DFT results

## tetragonal (P42/nmc) ZrO2 with Dy on 6.25% of the cation sites and compensating vacancies on 1.56% of the O sites, stress-free, one quasi-random Zr30Dy2O63 cell
HSE06 on r2SCAN+rVV10 geometries results
remark: the same calculation in r2SCAN+rVV10 missed its lab check
E − E_Pca2_1: 4.2 meV per formula unit

## AsH3 adsorbed on fluorinated α-Al2O3(0001), with 15.3 bridging F per nm², coverage 0.73 per nm², intact
r2SCAN+rVV10 results
E_def(surface): 0.00 eV
adsorbate deformation energy: 0.00 eV
ΔE_int of the deformed adsorbate and slab: -0.16 eV
nonlocal dispersion contribution to the adsorption energy: -0.12 eV
change in zero-point vibrational energy on adsorption: 0.02 eV
harmonic wavenumber of the highest-frequency adsorbate mode: 2209 cm-1

## NEt3 adsorbed on Si0.5Ge0.5(100)-(2×1), with one H on each dimer atom, adsorbed as the whole molecule, 0.82 per square nanometre
r2SCAN+rVV10 results
remark: one random arrangement of the alloy
shortest nonbonded N···H distance between adsorbate N and surface H: 2.40 angstrom

## gas-phase dissociative ionization e⁻ + Mo(NtBu)H → MoH⁺ + NtBu + 2 e⁻
PBE0-D3(BJ)//ωB97X-D3(BJ) results
remark: not checked against measurements
thermodynamic threshold (T = 0 K): 11.60 eV

## SiH₂OCH(CH₃)₂ on the silicon-terminated (021) surface of C49-phase TiSi₂ (lattice parameters a < c < b)
rev-vdW-DF2 results
maximum Si-H bond length within the adsorbate: 1.57 angstrom

## cubic GaP, vacancy on the gallium sublattice, charge 0, spin 3/2, about Td symmetry, nucleus: P with 4 Ga at 2.36 to 2.38 Å, 3.9 Å from the atom with the most spin, mean of 12 alike
PBEsol on HSE06 geometries results
Voronoi spin population of the atom: 0.043 electrons

## (411)-oriented Mo surface [Im3̄m], unreconstructed (211) vicinal
r2SCAN+rVV10 on rescaled PBEsol geometries results
remark: not checked against measurements
work function φ: 3.91 eV
measured: Mo (bcc, Im-3m): work function 4.3 eV (approximate)

## the gas-phase dissociative ionization e⁻ + W(CO)3(N2) → W(CO)3⁺ + N2 + 2 e⁻
PBE0-D3(BJ)//ωB97X-D3(BJ) results
remark: not checked against measurements
thermodynamic threshold (T = 0 K): 9.24 eV

## Y,Ti-codoped polar orthorhombic (Pca2_1) ZrO₂ with Y on 6.25% and Ti on 3.12% of the cation sites and compensating vacancies on 1.56% of the O sites, 0 GPa, Zr₂₉Y₂TiO₆₃ quasirandom supercell, single configuration
r2SCAN+rVV10 results
mean Bader charge on Y atoms: 2.25 e
mean Bader charge on Zr atoms: 2.69 e
mean Bader charge on Ti atoms: 2.32 e
mean Bader charge on O atoms: -1.34 e

## L21 Cu₂TiIn, cell and coordinates from the r²SCAN meta-GGA
HSE06 results
product of bulk resistivity and electron mean free path, ρ₀λ, for constant mean free path: 12.4 ×10⁻¹⁶ Ω m²

## Ge(100)-(2×1), with one Cl on each dimer atom, etch step (*Ge)2(*GeCl)GeCl + Cl2(g) → (*Ge)2GeCl2 + *GeCl2 (Cl2 breaking the Ge-Ge dimer bond), 1.28 nm² cell
HSE06-D3(BJ)//r2SCAN+rVV10 with a ωB97M-V cluster correction results
remark: not checked against measurements
initial-state adsorption energy E_ads (negative values indicate binding): -0.19 eV
energy change from the separated reactants to the product: -1.72 eV

## free-standing ZrO₂ slab (parent phase: polar orthorhombic Pca21, orientation: (111), cation layers: 4), polar direction c, 46 Å² surface cell with 1 H⁺ attached to the negative face and 1 OH⁻ to the positive face
r2SCAN+rVV10 results
remark: not checked against measurements
mid-film polar off-centering as a proportion of bulk, measured along the bulk off-centering direction: 107 %
magnitude of the in-plane cation–anion polar displacement at the film center: 0.244 angstrom
cation off-centering with respect to the anion sublattice in the middle of the film, toward the positive face: 0.190 angstrom

## 4H-SiC [P6₃mc], oxygen incorporated on the carbon sublattice neighboring a vacancy on the carbon sublattice, most stable geometry for each charge state
r2SCAN results
remark: not checked against measurements
relaxation volume ΔV_rel of the +2 charge state, Fermi energy at the valence band edge: -1.3 Å³
trace of the relaxation volume tensor for q = +2, EF at the CBM: -0.6 Å³
dΔE_f/dε for (001) in-plane biaxial strain (positive in tension), q = +2, εF = 0 at the VBM: 227 meV/%
strain derivative of the defect formation energy for uniaxial stress along [100] (tensile strain positive), charge state +2, EF at the VBM, minimum over defect orientations: 43 meV/%
formation energy change per unit tensile strain under [100] uniaxial stress, highest value over orientations, q = +2, EF at the valence band maximum: 115 meV/%

## formation of CH₃NH* and H* from adsorbed CH₃NH₂ on (010)-oriented ScSi with Sc/Si surface termination (Miller indices for c < a < b)
r2SCAN+rVV10//rev-vdW-DF2 results
remark: the same calculation in rev-vdW-DF2 missed its lab check; the program warned about an electronic state
activation energy from the adsorbed reactant: 1.05 eV

## gas-phase reaction InH2(OiPr) → InH(OiPr) + H
PBE0-D3(BJ) results
length of the In-H bond to the dissociating ligand before dissociation: 1.715 angstrom
cumulative Wiberg-Mayer bond order of the leaving ligand to the remaining fragment: 0.91
reciprocal of the compliance constant of the bond that breaks: 193 N/m
net Bader charge on the leaving group in the reactant: -0.34 e
non-ZPE-corrected dissociation energy to fragments in their unrelaxed geometries: 295 kJ mol⁻¹

## 2H-MoS2 [P63/mmc], interstitial Ag
r2SCAN+rVV10 with HSE06 band edges + a hydrogenic model with r2SCAN's band mass results
remark: a lower state may be missing; less sure for a partly filled d or f shell
(+1/0) CTL above the VBM: 1.39 eV
(+1/0) CTL below the CBM: 0.09 eV

## Ni3Al [Pm-3m], neutral Ni vacancy, removed Ni referred to the pure element
PBEsol on rescaled r2SCAN geometries results
remark: not checked against measurements; run without spin, though r2SCAN would give the crystal moments
formation enthalpy: 1.75 eV

## reaction AlH(N(CH3)3)* → Al(N(CH3)3)* + H* on Al-terminated γ-TiAl(110)
r2SCAN+rVV10//rev-vdW-DF2 results
remark: the same calculation in rev-vdW-DF2 missed its lab check; the slab's lower magnetic state isn't used
activation energy from the adsorbed reactant: 0.25 eV

## amorphous In-Ga-Zn-O (In:Ga:Zn = 1:3:2), Ga atom (bonded to 3 O; to 4 O without the defect; 2.42 Å from the defect) at an O vacancy holding one H (charge +1; as H on metal; the missing O was bonded to 2 Ga and 1 Zn; nearest metals Ga at 1.9 Å, Zn at 1.9 Å, Ga at 2.4 Å, Ga at 3.7 Å and Zn at 3.9 Å)
HSE06 on r2SCAN geometries results
remark: such values missed their lab check; a learned potential made the glass
C_Q(⁷¹Ga): 62.4 MHz

## Ti(0001) with 0.8 F/nm² on the terrace, etch step *Ti + *F → TiF(g) (the Ti is an adatom, and takes F from the terrace), simulation cell with a 1.19 nm² cross-section parallel to the surface
RPBE//r2SCAN+rVV10 results
remark: not checked against measurements; a higher saddle may lie on the way; its electronic state is in doubt; r2SCAN+rVV10's magnetism here may be an artefact
activation barrier: 0.42 eV
activation energy of the reverse reaction, measured from the adsorbed products: 0.16 eV

## AlN (wurtzite), Ca content 12.5% and Hf content 12.5% of cation sites, 0 GPa, Al₃₆Ca₆Hf₆N₄₈ quasirandom supercell, single configuration
PBEsol results
remark: the same calculation in r2SCAN+rVV10 missed its lab check
high-frequency dielectric constant perpendicular to the c axis: 5.22
ε∞ parallel to c: 5.50

## polar orthorhombic (Pca21) ZrO2 with Ca on 3.12% of the cation sites and compensating vacancies on 1.56% of the O sites, (001) film at 0% biaxial strain, one quasi-random Zr31CaO63 cell
r2SCAN+rVV10 results
crystallographic density: 5.904 g cm⁻³
effective infrared-active mode frequency: 302 cm-1

## bare Ru(0001), reaction SiMe2Cl2 → C2H5Cl2Si* + H* (by C-H scission; SiMe2Cl2 = dichlorodimethylsilane), 1.01 nm² cell, gas at 10 Pa
transition-state theory on optB88-vdW//r2SCAN+rVV10 results
remark: r2SCAN+rVV10 missed its lab check on sticking probabilities
Ea(from adsorbed state, 250 °C) in the Arrhenius rate law: 0.51 eV
log10 k_fwd (k_fwd in s⁻¹, adsorbed reactant) at 250 °C: 7.1
log10 of the back-reaction rate constant in s⁻¹ at 250 °C: 3.9
log10 of the reaction probability per surface collision at 250 °C: -3.1

## ZrRhSn [P6̄2m], cell and coordinates from the r²SCAN meta-GGA
PBEsol + Boltzmann transport with a constant mean free path results
remark: the same calculation in r2SCAN missed its lab check; so anisotropic that a polycrystal's value can lie far from the mean
effective carrier density derived from the magnitude of the averaged Hall coefficient at 295 K: 0.332 ×10²² cm⁻³
ratio of Hall mobility to mean free path (in nm) at 295 K: 5.36 cm²/Vs